Simulation summary

Calculations on a surface Ta atom (bonded to 10 Ta, and to O of the adsorbate; 0.1 Å above the adsorbate-free surface's top heavy atom; one of 4 alike) beside reacted H2O2 (split into 2 × OH (on Ta)) on bare Ta(110) (coverage 0.81 per nm²) with RPBE ΔSCF on r²SCAN+rVV10 geometries (remark: other products may be lower) yield a Ta 4f7/2 core-level binding energy relative to E_F (calibrated against one experimental peak) of 22.13 eV and a Ta 4f7/2 CLS relative to the substrate component of 0.57 eV.

Calculations on a surface Ta atom (bonded to 3 N, and to Cl of the adsorbate; level with the adsorbate-free surface's top heavy atom; one of 5 alike) beside reacted HfCl4 (split into Cl2Hf (on Ta) and 2 × Cl (on Ta)) on bare θ-TaN(0001), ending in Ta (adsorbate coverage of 1.12 per nm²) with r²SCAN ΔSCF on r²SCAN+rVV10 geometries (remark: its lab check passed, but had no case like this; the surface is metastable, as it has a lower form; its calibration, in a metal, may not carry over; other products may be lower) yield a Ta 4f7/2 core-level binding energy relative to E_F (calibrated against one experimental peak) of 22.77 eV.